At the DD-RSH-CAM level, Ti replacing Mg (TiMg) in normal spinel magnesium aluminate shows a distance from the Ti atom to its nearest neighbour, O (charge +2) of 1.81 Å, a displacement of the Ti atom from the lattice site (charge +2) of 0.00 Å, a distance from the Ti atom to its nearest neighbour, O (charge +1) of 1.92 Å, a displacement of the Ti atom from the lattice site (charge +1) of 0.00 Å, a distance from the Ti atom to its nearest neighbour, O (charge 0) of 2.03 Å and a displacement of the Ti atom from the lattice site (charge 0) of 0.00 Å. At the HSE06 hybrid DFT level, Co replacing Hf (CoHf) in CdI2-type hafnium disulfide (remark: less sure for a partly filled d or f shell; this method missed its lab check) shows a transition level above valence band (0/-1) of 0.38 eV, a transition level below conduction band (0/-1) of 1.48 eV, a transition level above valence band (-1/-2) of 0.71 eV and a transition level below conduction band (-1/-2) of 1.15 eV. According to HSE06 hybrid DFT, Hf on Si's site next to S on O's site in alpha-quartz SiO2 (space group P3221) (charge -1, spin 1/2, about C1 symmetry, nucleus: O with 2 Si at 1.59 to 1.64 Å, 3.82 Å from the atom with the most spin) (remark: this charge is never the stable one) has an isotropic ¹⁷O hyperfine coupling a of -18.7 MHz, an axial ¹⁷O hyperfine coupling b (A∥ = a + 2b) of -4.27 MHz, a quadrupole coupling eQVzz/h of ¹⁷O of -5.03 MHz, a field-gradient asymmetry η of 0.32, a net spin on the atom (in its Voronoi cell) of 0.037 electrons and a net s spin on the atom (in its PAW sphere) of 0.002 electrons. According to LAK on r2SCAN geometries, anatase TiO2 (I41/amd) containing 4.6×10²⁰ cm⁻³ substitutional Hf on Ti sites (1.56% site fraction) (periodic array of neutral dopants, at the undoped r2SCAN lattice, no spin-orbit coupling) (remark: not checked against measurements) has a shift of the valence band edge on doping (aligned at the host's cores) of -0.005 eV, a spectral weight kept by the valence band edge of 100 %, a share of the valence band edge on Hf of 0.1 %, a shift of the conduction band edge on doping (aligned at the host's cores) of 0.013 eV, a spectral weight kept by the conduction band edge of 99 % and a share of the conduction band edge on Hf of 0.2 %. At the DFT (PBEsol) level, the band of the bend of CH bonded to two C and Co (mixed with the C-C stretch of CH bonded to two C and Co; the highest in wavenumber of 6 such; 2 modes per cell) at the reacting site after the step CoCp(CO)2 → Co(C5H5)(CO)* + CO* on bare Mo(110) (1.1 nm² cell) (remark: not checked against measurements; the product may have lower forms) shows an infrared intensity (per cell, field normal to the surface) of 0.8 km/mol. At the r2SCAN+rVV10 level, isolated Al(ads) on biaxially strained Cu(110) (ε = −1.5%, compressive) shows an energy change on exchange with a surface atom of -0.078 eV. At the rev-vdW-DF2 level, the HCN adsorbate on the Al termination of θ-CuAl2(001) with an existing nitrogen adlayer of 8.2 atoms nm⁻² (1.46 nm² cell) (remark: this method missed its lab check on clean surfaces; the surface itself rearranges; the layer rearranges into a higher form than its reference, and a lower one may exist; the layer has a lower arrangement that the search missed; the search may have missed a lower arrangement of the layer; may include a further rebuilding of the surface) shows an adsorption energy (negative if bound) of -2.33 eV and a change in adsorption energy from the clean surface (positive if weaker) of -0.62 eV. According to r2SCAN meta-GGA, an In atom (with a share of the trapped electrons; neighbours O at 2.14, 2.17 and 2.18 Å; H at 2.08 Å; nearest metal In at 2.85 Å; 1.69 Å from the defect) at an O vacancy holding one H (charge -1; as H on metal; the missing O was bonded to 3 In; nearest metals In at 1.7 Å, In at 1.9 Å, In at 2.2 Å, In at 3.3 Å and In at 3.7 Å) in amorphous In2O3 (remark: a learned potential made the glass; the structure isn't a minimum in HSE06; it may ionize in a larger cell; metals trap two of the electrons, and in HSE06 such forms are almost never as stable as charge +1) has a gain of s electrons in the atom's sphere (relative to the same atom without the defect) of 0.11. According to DFT (PBEsol), dysprosium- and fluorine-doped TiO2 anatase (1 Dy in place of titanium and 1 F in place of oxygen in 16 formula units) (lowest arrangement found, stress-free, space group Pm, the ideal anatase cell's axes a ≤ b) (remark: the same calculation in r2SCAN+rVV10 missed its lab check; functionals give different space groups; the cell is polar, so this may be a frozen ferroelectric's response) has a soft-mode frequency along a of 238 cm-1, a soft-mode frequency along b of 230 cm-1, a soft-mode frequency along c of 278 cm-1, a soft-mode share of the ionic permittivity along a of 0.57, a soft-mode share of the ionic permittivity along b of 0.35 and a soft-mode share of the ionic permittivity along c of 0.12. According to RPBE//rev-vdW-DF2, the reaction CH3CH2I* → CH3CHI* + H* on Rh(111) precovered with 1.9 (MeCp) per nm² (1.57 nm² cell) (remark: only an estimate, as no saddle converged; further bonds break past the saddle; the reactant is unbound in this method, so this means little; the top lies below the separated reactants or products) has an activation barrier from the adsorbed reactant of 0.73 eV. At the HSE06 on r2SCAN geometries level, an O atom (bonded to 2 Ga and 2 Zn; 2.44 Å from the defect) at an O vacancy holding two H (charge 0; as two H on metals; the missing O was bonded to 2 Ga and 2 Zn; nearest metals Ga at 2.2 Å, Ga at 2.4 Å, Zn at 2.5 Å, Zn at 2.6 Å and Ga at 3.6 Å) in amorphous gallium-zinc oxide (2:1 Ga:Zn) (remark: such values missed their lab check; a learned potential made the glass) shows a quadrupole coupling C_Q of ¹⁷O of -2.76 MHz. According to ωB97M-V//ωB97X-D3(BJ), the gas-phase oxidative addition of H2S to Rh(Me-amd)(CO) to give RhH(Me-amd)(SH)(CO) (Me-amd: N,N'-dimethylacetamidinate) (remark: this method missed its lab check on activation energies) has a transition-state enthalpy at 298 K (relative to the separated reactants, singlet path, step 2 of 2) of -98.0 kJ/mol. At the HSE06 hybrid DFT level, Se on O's site in ZrSiO4 (space group I41/amd) (remark: this charge state isn't settled) shows a distance from the Se atom to its nearest neighbour, O (charge +2) of 1.82 Å, a displacement of the Se atom from the lattice site (charge +2) of 0.72 Å, a distance from the Se atom to its nearest neighbour, Si (charge 0) of 2.10 Å, a displacement of the Se atom from the lattice site (charge 0) of 0.49 Å, a distance from the Se atom to its nearest neighbour, Si (charge -2) of 2.44 Å and a displacement of the Se atom from the lattice site (charge -2) of 0.33 Å. At the r2SCAN meta-GGA level, a substitutional Y dopant (YW) in tungsten (W) (space group Im-3m) shows a Bader charge of Y of 1.28 e, a magnetic moment of Y of 0 μB, a relaxation volume of 7.4 Å³ and a shortest Y-W distance of 2.81 Å. According to r2SCAN+rVV10, an α-In2Se3-type monolayer of In2SeTe2 (Te-In-Se-In-Te from the bottom) (uniform polarization reversal at fixed lattice, starting with the fourfold metal below and sixfold above, s is the path length over all atoms) (remark: not checked against measurements) has an energy relative to the start at s = 2.03 Å of 101.8 meV per 5-atom cell and an energy relative to the start at s = 2.34 Å of 104.4 meV per 5-atom cell. According to r2SCAN with HSE06 band edges + a polaron self-interaction correction, B replacing La (BLa) in rhombohedral lanthanum aluminate (remark: a lower state may be missing; such peaks were too low in GaN) has an emission peak if radiative (electron capture at charge +1) of 3.54 eV. At the ωB97X-D3(BJ) level, gaseous V(SiMe3)Cl3⁻ (triplet, anion of: trichloro(trimethylsilyl)vanadium) shows a V-Si distance of 2.473 Å, a V-Cl distance (center to ligand) of 2.252 Å, a Cl-V-Cl angle of 116 degrees and a Cl-V-Si angle of 102 degrees. At the ωB97X-D3(BJ) level, the gas-phase ligand exchange NbI5 + SiH(CH3)3 → NbHI4 + SiI(CH3)3 shows an activation entropy at 298 K and 1 bar (from separated reactants, singlet path) of -188.2 J/(mol K) and a zero-point contribution to the activation enthalpy (from separated reactants, singlet path) of 3.1 kJ/mol. At the r2SCAN meta-GGA level, tetragonal ZrO2 (P42/nmc) (clamped to the polar phase's (011) plane at 0% biaxial strain, in its own lowest orientation) (remark: the same calculation in r2SCAN+rVV10 missed its lab check) shows an energy relative to the polar Pca21 film of 34.1 meV per formula unit. According to DFT (PBEsol), a random distribution of Mg on the Ru sublattice of ruthenium (Ru) (space group P6_3/mmc) (3.1 per 100 lattice sites) has a typical distance from Mg to the nearest Mg of 3.70 Å, a typical distance from Mg to the nearest Ru of 2.67 Å and a typical distance from Ru to the nearest Ru of 2.60 Å. At the ωB97M-V/SMD//B3LYP-D4 with no outer waters level, the aqueous species AsO2(C2O4)(OH)²⁻ (distorted tetrahedral, singlet, ligand bound by 1 carboxyl O; ligand, in any protonation state: oxalate) shows a HOMO energy of -9.454 eV, a LUMO energy (may be a diffuse state) of 0.780 eV, a continuum solvation energy of -815.0 kJ/mol and a dipole moment (about the center of mass) of 10.66 D. According to r2SCAN+rVV10, the reaction H2S → SH* + H* (dissociative adsorption) on monoclinic HfO2(-111), bare (1.31 nm² cell) has a zero-point correction to the activation barrier (from the adsorbed state) of -0.04 eV, a zero-point correction to the transition-state energy (relative to the separated reactants) of 0.03 eV, a zero-point correction to the adsorption energy before reaction of 0.07 eV and a zero-point correction to the reaction energy (from the separated reactants to the product) of 0.13 eV. According to HSE06 on r2SCAN+rVV10 geometries, polar orthorhombic (Pca21) ZrO2 with Sc on 12.5% of the cation sites and compensating vacancies on 3.12% of the O sites ((001) film at -2% biaxial strain, one quasi-random Zr28Sc4O62 cell, lowest unconstrained path found for polarization reversal in 32 formula units) (remark: not checked against measurements; the polar phase is strongly distorted; the path passes a structure below both polar states; its saddle is one of uniform reversal) has a switching barrier of 8.0 meV per formula unit. At the DD-PBE0 on HSE06 geometries level, Ag on Zn's site next to a vacancy of O in wurtzite ZnO (space group P63mc) (charge 0, spin 1/2, about Cs symmetry, nucleus: O with 4 Zn at 1.93 to 1.99 Å, 3.13 Å from the atom with the most spin) (remark: this charge is never the stable one) shows an isotropic ¹⁷O hyperfine coupling a of -15.4 MHz, an axial ¹⁷O hyperfine coupling b (A∥ = a + 2b) of -5.70 MHz, a quadrupole coupling eQVzz/h of ¹⁷O of -0.90 MHz and a net spin on the atom (in its Voronoi cell) of 0.034 electrons.